tetragonal Br5K2STa [I4mm]; DFT (r2SCAN); formation energy -1.59 eV atom⁻¹
monoclinic Pb3SSe3Sn [Cm]; DFT (PBEsol); average volume per atom 27.2 Å3/atom
trigonal FeMgSe [P-3m1]; r²SCAN+D3(BJ); reflectivity at 589 nm 34.71 %; optical constant n at 589 nm 2.251; k at 589 nm 1.795; optical constant n at 193 nm 1.872; k at 193 nm 1.447
AgInSn [C2/m], +1% uniaxial strain along [001]; DFT (PBEsol); average DOS within approximately ±0.2 eV of the Fermi level 0.448 states/eV per atom
tetragonal Bi2CdPb2 [I4/mmm]; PET-OMAD-S (machine-learned potential); formation energy 0.20 eV atom⁻¹
Zn2InSb2 [I4/mmm], +2.4% biaxial strain in the (110) plane; hybrid DFT (HSE06); average volume per atom 26.1 Å3/atom
monoclinic ordered Mg0.5Zn0.5WO4 [P2]; rSCAN; calculated band gap 3.42 eV
C22F14 [C2/m]; r²SCAN+rVV10 (remark: doubtful); reciprocal of the direction-averaged inverse hole effective mass 1.057 mₑ
Th2CrSnN2As2 [P-4m2]; hybrid DFT (HSE06); calculated band gap 0.00 eV
A15 Mo3Sn [Pm-3n]; DFT (PBEsol); B_0 235 GPa
tetragonal Al4Co2RhRu [I4/mmm]; optB88-vdW (remark: doubtful: it includes the strain energy of another functional's geometry); formation energy -0.75 eV atom⁻¹
tetragonal Ir3Ni [P4/mmm], using the Pt3Ni cell parameters; MS-B86bl; average DOS within approximately ±0.2 eV of the Fermi level 1.123 states/eV per atom; mean carrier speed at the Fermi energy 4.101 10⁵ m/s